Computed values

Formula & System & Method & Remark & Result \\
\hline
Ru substituting for Si at the (101) twin boundary in C54 TiSi2 & one solute atom per 0.80 nm², with a the shortest axis and c the longest & DFT-r2SCAN & not checked against measurements & impurity segregation energy at the most favourable site with respect to a substitutional lattice site in bulk TiSi₂ (negative = exothermic) -1.10 eV \\
P_Ti at the coincidence-site interface between C54 TiSi₂(001) and TiN(111) terminated by N & one solute atom per 1.38 nm², matched at 7:19 surface cells, rotated by 4.2°, TiN strained by -3.1% and -3.6%, with a the shortest axis and c the longest & DFT-PBEsol & not checked against measurements; an idealized interface, with no sites tried inside the TiN; the solute relaxes over 1 Å off that site & impurity segregation energy at the most favourable site with respect to a substitutional lattice site in bulk TiSi₂ (negative = exothermic) -1.41 eV \\
C54 TiSi₂(001)/TaN(0001) (WC type, Ta-terminated) coincidence interface with Co at a substitutional Ti site & one solute atom per 1.38 nm², matched at 7:19 surface cells, rotated by 4.2°, TaN strained by -1.2% and -1.8%, with a the shortest axis and c the longest & DFT-r2SCAN & not checked against measurements; an idealized interface, with no sites tried inside the TaN; may depend strongly on the coverage; the host has moments that may be an artifact & impurity segregation energy at the most favourable site with respect to a substitutional lattice site in bulk TiSi₂ (negative = exothermic) -1.82 eV \\
Ru substituting for Si at the coincidence interface of C54 TiSi2(001) with two sheets of graphene & one solute atom per 0.59 nm², matched at 1:4 surface cells, rotated by 0.1°, graphene strained by -2.8% and -3.4%, with a the shortest axis and c the longest & RPBE+D4 & not checked against measurements; an idealized interface, with no sites tried inside the graphene & impurity segregation energy at the most favourable site with respect to a substitutional lattice site in bulk TiSi₂ (negative = exothermic) -2.74 eV \\
P substituting for Ti at the coincidence interface of C54 TiSi2(001) with Ru(0001) & one solute atom per 0.79 nm², matched at 1:3 surface cells, rotated by 29.9°, Ru strained by 2% and 1.4%, with a the shortest axis and c the longest & RPBE & not checked against measurements; an idealized interface, with no sites tried inside the Ru & impurity segregation energy at the most favourable site with respect to a substitutional lattice site in bulk TiSi₂ (negative = exothermic) -1.85 eV \\
W_Si at the coherent C54-TiSi₂(001)/O-terminated SiO₂(0001) (α-quartz) interface & one solute atom per 0.59 nm², matched at 1:1 surface cells, rotated by 0.1°, SiO2 strained by -2.9% and -3.4%, with a the shortest axis and c the longest & DFT-r2SCAN & not checked against measurements; an idealized interface, with no sites tried inside the SiO2; may not be fully relaxed & impurity segregation energy at the most favourable site with respect to a substitutional lattice site in bulk TiSi₂ (negative = exothermic) -1.34 eV \\
substitutional Co on a Ti site at the C54 TiSi₂(001)/Si-terminated 3C-SiC(111) coincidence interface & one solute atom per 0.59 nm², matched at 3:7 surface cells, rotated by 10.7°, SiC strained by 1.6% and 1%, with a the shortest axis and c the longest & RPBE & not checked against measurements; an idealized interface, with no sites tried inside the SiC & impurity segregation energy at the most favourable site with respect to a substitutional lattice site in bulk TiSi₂ (negative = exothermic) -1.32 eV \\
W in place of Si at the coincidence-lattice heterointerface of C54 TiSi₂(001) and body-centred cubic Ta(110) & substituting for Si 1.3 Å from the interface plane, one solute atom per 1.18 nm², matched at 6:15 surface cells, rotated by 10.7°, Ta strained by 1.6% and 0.2%, with a the shortest axis and c the longest & DFT-r2SCAN & not checked against measurements; an idealized interface, with no sites tried inside the Ta & segregation energy relative to a substitutional site in bulk TiSi₂ (negative = favorable segregation) -1.23 eV \\